First-principles data

Formula  Space group  Case  measured  Functional  Remark  Result
chalcopyrite MgSnAs2  -  C_As defect  -  r2SCAN+rVV10 with HSE06 band edges  -  ε(0/-) − Ev 0.03 eV; Ec − ε(0/-) 1.27 eV
ordered Hf0.5Zr0.5O2  P21  Y_Hf defect  -  hybrid DFT (HSE06)  -  ε(+/-) − Ev 0.80 eV; Ec − ε(+/-) 4.93 eV
Mg5(BO3)3F  Pnma  V_O defect, 8d site (0.01, 0.14, 0.81)  -  r2SCAN with HSE06 band edges  further charges may be stable  ε(2+/0) − Ev 3.78 eV; Ec − ε(2+/0) 3.49 eV; ε(0/-) − Ev 6.88 eV; Ec − ε(0/-) 0.38 eV
calcium cyanamide (CaCN2)  R-3m  Si_N defect  -  hybrid DFT (HSE06)  further charges may be stable  ε(3+/+) − Ev 1.63 eV; Ec − ε(3+/+) 3.19 eV; ε(+/0) − Ev 2.09 eV; Ec − ε(+/0) 2.73 eV; ε(0/-) − Ev 2.69 eV; Ec − ε(0/-) 2.13 eV
CsOH·3H2O  P21/c  H_i defect  -  r2SCAN+rVV10 with HSE06 band edges  -  ε(+/-) − Ev 4.45 eV; Ec − ε(+/-) 2.06 eV
diamond (carbon)  -  N_C defect  C (diamond, Fd-3m): defect level below the conduction band 1.7 eV (for N, donor), defect level below the conduction band 1.7 eV (for N, deep donor)  hybrid DFT (HSE06)  -  ε(+/0) − Ev 3.44 eV; Ec − ε(+/0) 1.87 eV; ε(0/-) − Ev 4.59 eV; Ec − ε(0/-) 0.71 eV
ordered Sc0.25Al0.75N  Cm  Al_N defect, at (0.3, 0, 0.29), Wyckoff 2a  -  DD-RSH-CAM  further charges may be stable  ε(4+/0) − Ev 3.44 eV; Ec − ε(4+/0) 2.20 eV; ε(0/-) − Ev 3.90 eV; Ec − ε(0/-) 1.74 eV; ε(-/2-) − Ev 4.50 eV; Ec − ε(-/2-) 1.14 eV
Ga4SnO7  Pmn21  In_Sn defect  -  r2SCAN with HSE06 band edges  -  ε(+/0) − Ev 1.23 eV; Ec − ε(+/0) 2.67 eV; ε(0/-) − Ev 2.16 eV; Ec − ε(0/-) 1.74 eV